First-principles data

| Formula | Space group | Case | Method | Incompressibility [GPa] |
|---|---|---|---|---|
| Zr₂CN₄ | #164 | - | MACE-MPA-0 (machine-learned potential) | 126 |
| SnLa₄Ge₃ | #8 | - | SevenNet-l3i5 (machine-learned potential) | 56 |
| Ni₂PtMnN | #123 | - | MACE-MPA-0 (machine-learned potential) | 201 |
| SnGe₃Si₆ | #160 | - | MACE-MPA-0 (machine-learned potential) | 74 |
| Zr3GaN | Cmcm | - | PET-OMat-S (machine-learned potential) | 136 |
| Au2Br3Cl | Pm | - | r²SCAN+D3(BJ) | 19 |
| SnZrRa₂O₆ | #225 | - | PET-MAD-S 1.6 (machine-learned potential) | 143 |
| InCdAsS | #160 | - | LDA | 64 |
| CdCaSrAsP | #36 | - | PBEsol | 50 |
| TaNiSi4 | R-3m | - | PBEsol | 162 |
| Cd₂Cs₂BrCl₅ | #8 | - | PBEsol | 26 |
| AuNb₂Ti₃ | #123 | - | PET-MAD-S 1.6 (machine-learned potential) | 126 |
| Ga₂Cu₂ZrY | #187 | - | PET-MAD-S 1.6 (machine-learned potential) | 94 |
| Ni₂Fe₄Ti₃Hf₃ | #139 | - | PET-OMat-S (machine-learned potential) | 156 |
| In₅PtCa | #123 | - | PBEsol | 64 |
| ScGaCu2O4 | P-6m2 | 2 + 2 superlattice | PBEsol | 154 |
| PdCoGe₄ | #166 | - | HSE06 | 121 |
| SnGe₂Si₂C | #1 | - | PET-OMAD-S (machine-learned potential) | 88 |
| Mo₂WNb | #123 | - | r2SCAN | 261 |
| PdCd2 | I4/mcm | - | PBEsol | 68 |
| Th₄N₄ClF₃ | #8 | - | PBEsol | 53 |
| GaGeO₃ | #162 | - | SevenNet-0 (machine-learned potential) | 106 |
| Ti₂BP | #194 | - | PET-OMAD-S (machine-learned potential) | 160 |
| Mo₂B₃ | #44 | - | PBEsol | 315 |
| AlZnPSe | #160 | - | PBEsol | 76 |
| GaAuHf | #216 | - | PBEsol | 137 |
| KSrAs | F-43m | - | PBEsol | 27 |
| In₃P₂As | #119 | - | MACE-MPA-0 (machine-learned potential) | 64 |
| GaZnTi₂ | #139 | - | MACE-MPA-0 (machine-learned potential) | 120 |
| Bi₃Mg₄K | #166 | - | PET-MAD-S 1.6 (machine-learned potential) | 28 |
| RhIr₃Co₂Ta₂ | #69 | - | MACE-MPA-0 (machine-learned potential) | 317 |
| In₃Al₂P₄Sb | #160 | - | SevenNet-l3i5 (machine-learned potential) | 58 |